Simulation summary

rhombohedral MgCdZn$_{2}$S$_{4}$ (magnesium cadmium zinc sulfide) (R3m, no. 160) (ε = -3.6% along [11-20], all other strain components zero) was studied in PBEsol+U, where its calculated direct band gap equals 1.648 eV. rhombohedral CaCu$_{4}$P$_{2}$ (calcium copper phosphide) (R-3m, no. 166) (+0.5% (0001) biaxial strain) was studied in r²SCAN+D3(BJ)-ATM, where its density of states N(E) averaged over approximately E$_{F}$ ± 0.2 eV equals 0.178 states/eV per atom, its ΔE vs. the undeformed cell equals 0.609 meV atom⁻¹ and its ⟨σ$_{∥}$⟩ (tension positive) equals 1.267 GPa. cubic PdGa$_{2}$ intermetallic (Fm-3m, no. 225) was studied in HSE, where its lowest zone-centre optic mode frequency (negative when imaginary) equals 154.9 1/cm. Within rVV10, rhombohedral GeIn$_{2}$S$_{2}$Te$_{2}$ (R3m, no. 160) is found to have a density of states N(E) averaged over approximately E$_{F}$ ± 0.2 eV of 0.311 states/eV per atom. rhombohedral TeS$_{2}$ (R-3m, no. 166) (-1% (0001) biaxial strain) was studied in HSE06+D3, where its a-axis length equals 3.733 angstrom, its c-axis lattice parameter equals 18.59 angstrom, its ρ$_{calc}$ equals 4.258 g/cc, its average nearest-neighbor distance equals 2.645 angstrom, its minimum first-shell coordination distance d$_{min}$ of S equals 2.645 angstrom and its maximum first-shell bond length around sulfur equals 2.645 angstrom. Within MS-PBEl, orthorhombic Au$_{3}$Pd intermetallic (Pmm2, no. 25) is found to have a density of states N(E) averaged over approximately E$_{F}$ ± 0.2 eV of 0.343 states/eV per atom and an avg. Fermi velocity v$_{F}$ of 8.730 10⁵ m/s. Within r²SCAN+D3(BJ), Ca2Mg2AsSe2Cl (Imm2) is found to have an average volume per atom of 23.1 A^3/atom. rhombohedral Al$_{4}$Sb$_{3}$As (R-3m, no. 166) was studied in HSE, where its density of states N(E) averaged over approximately E$_{F}$ ± 0.2 eV equals 0.362 states/eV per atom.